rev-vdW-DF2 run on O_Ir in the outermost atomic layer of Ir(111), O shifts off the site during geometry optimization finished: height of the oxygen atom over the uppermost atoms of the pristine surface = 1.13 Å, off-centre displacement of the oxygen atom = 2.00 Å, closest oxygen–iridium contact distance = 1.93 Å, Bader net atomic charge Q(O) = -0.69 e, largest host-lattice atomic displacement u_max = 0.11 Å
rev-vdW-DF2 run on O in place of one Si atom in the top plane of the Si-terminated MnP-type RhSi(011) surface, indexed with b < a < c, O off-site after relaxation finished: height of the oxygen atom over the uppermost atoms of the pristine surface = -0.06 Å, off-centre displacement of the oxygen atom = 0.90 Å, closest oxygen–silicon contact distance = 1.70 Å, Bader net atomic charge Q(O) = -1.21 e, largest host-lattice atomic displacement u_max = 0.13 Å
rev-vdW-DF2 run on transition state for O diffusion into Rh(100), the most weakly bound atom of an adsorbed layer of 10.4 O atoms/nm² (6 per cell), with the others left on the surface, between its most stable site up to 2.15 Å deep and that 2.15 to 4.3 Å deep (remark: the layer reconstructs the surface, and other reconstructions may be lower) finished: height of the oxygen atom over the uppermost atoms of the pristine surface = -2.10 Å, closest oxygen–rhodium contact distance = 1.92 Å, distance d_O–O to the nearest neighbouring O of the overlayer = 3.71 Å, Bader net atomic charge Q(O) = -0.81 e
rev-vdW-DF2 run on substitutional O at the Si site 0.3 Å below the Ni/Si-terminated NiSi(111) surface, indexed with b < a < c, O off-site after relaxation finished: height of the oxygen atom over the uppermost atoms of the pristine surface = 0.48 Å, off-centre displacement of the oxygen atom = 2.34 Å, closest oxygen–silicon contact distance = 1.72 Å, Bader net atomic charge Q(O) = -1.53 e, largest host-lattice atomic displacement u_max = 0.31 Å